Calculated properties

ruthenium (10-10) surface, bare before adsorption, with 17.4 × 10¹⁴ N atoms/cm² adsorbed, 0.92 nm² surface cell by r2SCAN+rVV10 (remark: a rebuilt layer, which a real surface needn't reach; from a provisional projection; r2SCAN+rVV10's magnetism here may be an artefact) => mean ICOHP per N–Ru bond, added N with 3 Ru neighbours -5.25 eV, ICOBI_avg (N–Ru) for added N with 3 N–Ru bonds 0.78